According to GLLB-SC, AlB7N8 in Cm, #8 (at 2 GPa) has a mean electron effective mass of 1.69 m_e. At the WC level, L10 ZnPt (-0.5% biaxial strain in the (001) plane) shows a density of states within about 0.2 eV of the Fermi level of 0.228 states/eV per atom and a mean Fermi velocity of 11.07 10⁵ m/s.